Relaxed structures from a DFT study of F on O's site next to Ti on Hf's site in HfSiO4 (I41/amd)

They can include metastable forms, forms that only their symmetry keeps from distorting, and reference structures, such as a clean host or a free molecule. Many lattices were held, and may come from another functional. Learned potentials proposed many of the starting structures, and made any amorphous part.

A supercell with the defect (1 F, 29 Hf, 119 O, 30 Si and 1 Ti atoms, charge -1, net moment 2 μB), relaxed in HSE06:
180
Lattice="9.8718 3.2906 8.9562 3.2906 -9.8718 -8.9562 -3.2906 9.8718 -8.9562" pbc="T T T"
O -0.023 0.47 -16.776
Si -0.001 1.641 -15.683
O 1.226 -1.648 -15.239
O 1.211 1.646 -14.587
Hf 3.29 1.638 -14.181
O 3.289 -0.428 -13.759
O 0.008 3.726 -13.105
Si 3.297 -1.647 -12.688
Hf 0.002 1.662 -12.691
O 2.078 -4.951 -12.27
O 2.076 1.65 -12.277
O 4.508 1.645 -12.265
O 2.08 -1.649 -11.602
O 4.507 -1.641 -11.601
Si 3.294 -4.955 -11.189
Si 3.288 1.645 -11.196
Hf -0.006 4.945 -11.196
O -0.009 0.432 -10.777
O 6.604 0.434 -10.76
O 6.605 2.85 -10.759
O -0.001 2.86 -10.787
O 3.296 -6.16 -10.103
O 3.292 -3.728 -10.121
O 3.269 0.429 -10.117
O 3.272 2.859 -10.115
Hf 3.287 -8.276 -9.676
Hf 3.295 -1.653 -9.706
Si -0.015 1.649 -9.704
Si 6.604 1.642 -9.657
Hf 3.29 4.94 -9.704
O 1.212 -1.646 -9.287
O 5.362 -1.645 -9.285
O -1.203 4.935 -9.298
O 1.219 4.938 -9.29
O 5.361 4.928 -9.284
O 5.37 -4.933 -8.623
O 1.196 1.648 -8.623
O 5.318 1.643 -8.637
O -1.083 8.229 -8.6
O 7.72 1.643 -8.492
Hf 3.294 -4.947 -8.215
Si 6.58 -1.649 -8.207
Hf 3.256 1.645 -8.224
Si 0.002 4.936 -8.211
Si 6.578 4.936 -8.206
O 3.293 -6.98 -7.769
O 3.296 -2.859 -7.806
O 3.287 -0.43 -7.802
O 3.282 3.721 -7.797
O 3.298 6.148 -7.798
O 6.587 -2.863 -7.125
O 6.559 -0.442 -7.117
O -0.007 3.718 -7.134
O 6.558 3.729 -7.115
O 0.022 6.138 -7.119
O 6.585 6.15 -7.125
Hf 6.481 1.644 -6.754
Hf -0.018 8.226 -6.757
Hf 6.58 -4.94 -6.716
Si 3.293 -1.647 -6.724
Hf -0.019 1.648 -6.711
Si 3.289 4.936 -6.717
O 2.078 -4.926 -6.303
O 4.51 -4.923 -6.303
O 2.055 1.648 -6.307
O 4.466 1.647 -6.325
O 2.075 8.231 -6.309
O 4.507 8.229 -6.294
F 8.584 1.645 -5.992
O 2.077 -1.646 -5.652
O 4.505 -1.649 -5.639
O 8.663 -1.635 -5.628
O 2.077 4.931 -5.635
O 4.502 4.941 -5.634
O 8.662 4.923 -5.624
Si 3.294 -4.931 -5.228
Hf 6.586 -1.648 -5.222
Si 3.264 1.649 -5.226
Si 10.001 1.643 -5.154
Hf -0.003 4.938 -5.224
Hf 6.582 4.939 -5.22
Si 3.281 8.229 -5.223
O 6.577 -6.153 -4.812
O 6.589 -3.725 -4.808
O -0.004 0.437 -4.813
O 6.555 0.434 -4.822
O -0.008 2.86 -4.82
O 6.552 2.859 -4.821
O 0 7.005 -4.802
O 6.587 7.012 -4.818
O 3.288 0.433 -4.155
O 3.294 2.864 -4.151
O 3.295 -3.72 -4.147
O 9.859 -3.732 -4.145
O 9.91 0.421 -4.115
O 9.911 2.866 -4.116
O 3.278 7.013 -4.146
O 3.285 9.441 -4.137
Si 6.584 -4.941 -3.729
Hf 9.88 -1.666 -3.734
Hf 3.294 -1.645 -3.738
Si 6.575 1.647 -3.739
Si -0.003 1.651 -3.727
Hf 3.289 4.941 -3.732
Si 6.583 8.223 -3.727
O 1.225 -1.645 -3.356
O 5.383 -1.645 -3.324
O 7.806 -1.637 -3.326
O 1.214 4.925 -3.319
O 5.368 4.946 -3.319
O 7.794 4.937 -3.317
O 5.369 -4.935 -2.651
O 7.802 1.649 -2.669
O 1.225 1.669 -2.669
O 5.357 8.199 -2.666
O 7.808 8.205 -2.665
O 7.797 -4.949 -2.648
O 5.369 1.646 -2.649
Hf 9.88 -4.948 -2.229
Si 6.596 -1.642 -2.24
Hf 3.283 1.643 -2.24
Hf 9.874 1.643 -2.213
Si 6.58 4.95 -2.234
Hf 3.301 8.23 -2.233
O 3.324 -2.854 -1.846
O 9.867 -2.863 -1.828
O 3.326 -0.432 -1.849
O 9.874 -0.435 -1.817
O 3.299 3.724 -1.831
O 3.283 6.149 -1.83
O 6.577 10.249 -1.279
O 6.612 -2.862 -1.168
O 6.612 -0.424 -1.167
O 6.58 3.724 -1.165
O 6.58 6.157 -1.149
Si 3.353 -1.642 -0.756
Si 9.879 -1.652 -0.744
Hf 6.577 1.648 -0.749
Si 3.291 4.936 -0.749
Hf 6.579 8.273 -0.721
O 11.072 -4.922 -0.337
O 2.089 1.646 -0.343
O 4.509 1.645 -0.334
O 8.659 1.648 -0.335
O 4.491 8.208 -0.339
O 8.671 -1.651 0.343
O 4.592 -1.644 0.298
O 11.092 -1.647 0.336
O 4.501 4.934 0.334
O 8.648 4.936 0.336
Ti 6.69 11.515 0.59
Si 3.293 1.645 0.746
Hf 6.574 4.942 0.743
Hf 6.601 -1.643 0.754
Si 9.87 1.646 0.752
O 6.561 9.397 1.136
O 6.587 0.435 1.156
O 6.575 2.858 1.153
O 6.581 6.975 1.187
O 3.313 0.443 1.837
O 9.869 0.43 1.826
O 3.286 2.862 1.824
O 9.868 2.862 1.826
Hf 9.877 -1.646 2.247
Si 6.578 1.648 2.24
Si 6.581 8.226 2.228
O 5.359 4.916 2.658
O 7.788 4.917 2.659
O 5.369 1.65 3.326
O 7.794 1.647 3.313
O 7.792 8.22 3.327
Hf 9.872 1.646 3.733
Si 6.573 4.922 3.737
O 9.874 -0.437 4.142
O 6.577 3.714 4.825
Hf 6.592 1.641 5.24
O 8.663 1.642 5.598
O 8.646 4.962 6.294
Si 9.88 1.644 6.689
O 9.868 2.911 7.676
